Crystal, Symmetry, System, lab value, Method, Remark, Result
monoclinic TiVZrHfO₈, #6, -, -, DFT (PBEsol), -, magnetic moment 0.08 μB per atom
tetragonal InScYN₃, #107, -, -, PET-MAD-S 1.6+D3(BJ) (machine-learned potential), -, formation energy -1.43 eV per atom
monoclinic Cd₂Y₂RbKAs₄, #8, -, -, AM05, -, electron effective mass 0.33 electron masses
trigonal InCuAg₂(112̄0), #156, 4.5 Å slab, -, DFT (PBE), -, work function 4.42 eV
rhombohedral Al₂Ga₃NP₄(112̄0), #160, 7.5 Å slab, -, DFT (PBEsol), -, mean distance to the nearest neighbour 2.191 Å; distance between the film's outermost nuclei 6.349 Å; shortest distance between two atoms 1.812 Å
β-Si3N4, P63/m, "neutral Si vacancy, 28-atom cell", -, DFT (r2SCAN), -, net spin moment of the cell 3.999 μB
MnFeAl2, P4/mmm, "(110) surface, 8.1 Å film", -, DFT (PBEsol), -, work function 4.67 eV
PbSbAsO6, P312, "(11-20) surface, 7.8 Å film", -, HSE06@PBE, -, calculated band gap 3.97 eV
tetragonal Ga₂InP₃, #119, -, -, DFT (LDA), -, calculated band gap 1.07 eV
TaMoS3Se, P3m1, "neutral Se-on-S antisite (site 2 of 3), 24-atom cell, from the pure elements", -, PET-OMAD-S (machine-learned potential), doubtful: it includes the strain energy of another functional's geometry, formation energy 0.53 eV
WC-type NbN, P-6m2, "(11-20) surface, 4.4 Å film", NbN (phase not stated): work function 3.92 eV, PBE+SOC, -, work function 3.44 eV
monoclinic ZnMgSi₂N₄, #4, "neutral N monovacancy (VN) (site 1 of 4), cell size N_atoms = 32", -, DFT (PBEsol), -, net spin moment of the cell 1 μB; largest spin moment on one atom 0.274 μB
germanium, -, -, "longitudinal speed of sound 5.41 km/s, transverse speed of sound 3.1 km/s (293 K), Debye temperature 375 K (0 K, from elastic constants)", DFT (LDA), -, longitudinal speed of sound in a polycrystal 5.127 km/s; transverse speed of sound in a polycrystal 3.144 km/s; elastic Debye temperature 369.5 K
monoclinic Ga₄PAsSb₂(010), #8, 4.1 Å slab, -, DFT (PBEsol), -, mean distance to the nearest neighbour 2.406 Å; distance between the film's outermost nuclei 3.031 Å; shortest distance between two atoms 2.294 Å
BaPtSb, P-6m2, -, "a = 4.535, c = 4.884 Å (ordered AlB2 type)", DFT (r2SCAN), -, lattice constant a 4.568 Å; lattice constant c 4.956 Å
TiNbCN, R3m, "(11-20) surface, 6.2 Å film", -, DFT (PBE), -, mean distance to the nearest neighbour 2.051 Å; distance between the film's outermost nuclei 4.680 Å; shortest distance between two atoms 1.971 Å
Ti3Se4Te2, P-3m1, "Sb substituting for Te, 1 in 8", -, PBE+D3(BJ), -, density of states within about 0.4 eV of the Fermi level 0.425 states/eV per atom
rhombohedral MgSrSe₂, #166, "neutral Li interstitial defect (Liᵢ), -1.5% biaxial strain in the (0001) plane (cubic {111}), 28-atom supercell, referenced to the pure elements", -, PET-OMat-S (machine-learned potential), -, formation energy 0.33 eV
K4CdAs2, R-3m, -, -, DFT (PBEsol), -, formation energy -0.39 eV per atom
orthorhombic bismuth selenide(100), #62, 5.8 Å slab, -, WC, -, ionization energy 5.45 eV
orthorhombic Cr₂SbBr₂I, #25, "2D form, 2-layer", -, DFT (r2SCAN), -, calculated band gap 0.00 eV
zinc-blende SiGe(110), #216, 9.9 Å thick hydrogen-passivated film, -, revTPSS, -, ionization energy 4.61 eV
cubic GaCd₂Na, #216, -, -, r2SCAN+D4, doubtful: the cell and its end members may not have kept one structure, energy of mixing from NaCd3 and NaGa3 in the Fm-3m structure 21.27 meV/atom
orthorhombic SiSn, #44, "neutral Si antisite on the Sn site (SiSn) (site 2 of 3), supercell size: 30 atoms, chemical potential limit: Si-rich", -, DFT (PBEsol), -, formation energy 0.25 eV
monoclinic CuSb₄AlTe₈, #12, "2D form, thickness 1 layer", -, rev-vdW-DF2, -, mean distance to the nearest neighbour 2.880 Å; height between the outermost atoms 10.72 Å; lattice constant a 4.224 Å; lattice constant b 7.262 Å
orthorhombic Al₂VSc(110), #47, 9.1 Å slab, -, RPBE, doubtful: it includes the strain energy of another functional's geometry, surface energy 1.23 J/m²
monoclinic Sn₂Pb₃S₄Se, #8, "neutral Pb monovacancy (VPb) (site 2 of 3), 30-atom cell, μ_i = μ_i(pure element)", -, PET-MAD-S 1.6 (machine-learned potential), -, formation energy 1.13 eV
Ga3Al2P3As2, Cm, -, -, PET-MAD-S 1.6 (machine-learned potential), -, shear modulus (Hill average) 44.89 GPa; Young's modulus (Hill average) 111.8 GPa; Poisson's ratio (Hill average) 0.245; Vickers hardness (empirical estimate) 6.778 GPa
cubic CoMoSi(110), #216, 7.8 Å slab, -, DFT (PBEsol), -, electron affinity 4.83 eV
filled skutterudite Fe₄LaSb₁₂, -, -, a = 9.139 Å (filled skutterudite), DFT (PBEsol), -, lattice constant a 9.053 Å
monoclinic GaInO₃(100), -, 19.1 Å slab, "bulk GaInO3 (β-Ga2O3 type, C2/m): band gap 3.3 eV (approximate)", PBEsol+D3, -, calculated band gap 1.61 eV
trigonal AlGaP₂(112̄0), #156, 5.8 Å slab, -, DFT (PBEsol), -, electron affinity 4.55 eV